{"formula": "polar orthorhombic (Pca21) Hf0.5Zr0.5O2 with uncompensated vacancies on 4.69% of the O sites", "case": "stress-free, one quasi-random Hf16Zr16O61 cell, single domain, axis 1 the long one and 3 along the polarization as counted from fluorite", "xc": "DFT (r2SCAN)", "remark": "not checked against measurements", "e33 piezoelectric coefficient [C/m2]": -1.82, "e31 piezoelectric coefficient [C/m2]": -1.52, "e32 piezoelectric coefficient [C/m2]": -1.53, "e15 piezoelectric coefficient [C/m2]": -0.23, "e24 piezoelectric coefficient [C/m2]": 0.67}